[r²SCAN+rVV10] a-SiO2 (4.1 OH/nm²), O atom (in Cl4HOSi2; bonded to H and Si; donating an H bond to O) of the adsorbed product of the step O-Si(SiCl3)Cl2* + H2O → O-Si(SiCl3)Cl(OH)* + HCl (earlier: Si2Cl6 binds at O-H and loses Cl as HCl; SiCl3 = trichlorosilyl), coverage 0.69 per nm² (remark: one small patch, and a learned potential made the glass; the surface is metastable, as it has a lower form; the product may have lower forms): bond length d(O-H) = 0.98 Å, bond length d(O-Si) = 1.61 Å, d(H···O) of the donated H-bond = 1.86 Å, height relative to the topmost heavy atom of the surface before adsorption = 1.0 Å
[r²SCAN+rVV10] hydroxyl-covered (0001) face of alpha-Al2O3 bearing 15.3 bridged OH groups per square nanometre, O atom (in a molecule with no bond to the surface; bonded to H and C; accepting an H bond from O, donating an H bond to O) of intact adsorbed acetylacetone (enol), coverage 0.73 per nm²: bond length d(O-H) = 1.03 Å, bond length d(O-C) = 1.32 Å, d(H···A) of the H-bond accepted from O = 2.01 Å, d(H···O) of the donated H-bond = 1.50 Å, height relative to the topmost heavy atom of the surface before adsorption = 2.8 Å
[r²SCAN+rVV10] amorphous InGaZnO4 with 6.9 OH per nm², surface O atom (bonded to H and Ga, and to Si of the adsorbate; donating an H bond to O; 0.4 Å above the adsorbate-free surface's top heavy atom) beside intact adsorbed SiH2Cl2, coverage 0.86 per nm² (remark: one small patch, and a learned potential made the glass; the surface is metastable, as it has a lower form; at best metastable, as a reacted form is lower): bond length d(O-H) = 1.01 Å, bond length d(O-Ga) = 1.87 Å, substrate–adsorbate bond distance d(O–Si) = 1.84 Å, d(H···O) of the donated H-bond = 1.61 Å
[r²SCAN+rVV10] Si(100)-(2×1) with every dimer capped by one OH and one H, the OH groups aligned on one side of the row, surface O atom (bonded to H and Si, and to Hf of the adsorbate; level with the adsorbate-free surface's top heavy atom; one of 2 alike) beside intact adsorbed HfCl4, coverage 0.85 per nm²: bond length d(O-H) = 0.97 Å, bond length d(O-Si) = 1.71 Å, substrate–adsorbate bond distance d(O–Hf) = 2.37 Å
[r²SCAN+rVV10] a-HfO2 (6.7 OH/nm²), surface O atom (bonded to H and 2 Hf, and to Zr of the adsorbate; 2.2 Å below the adsorbate-free surface's top heavy atom) beside intact adsorbed ZrCl4, coverage 0.84 per nm² (remark: one small patch, and a learned potential made the glass; a bond of the surface opens): bond length d(O-H) = 0.97 Å, smallest bonded O–Hf distance = 2.24 Å, max. O-Hf bond distance = 2.35 Å, substrate–adsorbate bond distance d(O–Zr) = 2.24 Å